First-principles data

BeZn3S3Se in R3m
functional: r2SCAN+D3(BJ)-ATM
hole conductivity effective mass (directional harmonic mean): 0.433 m_0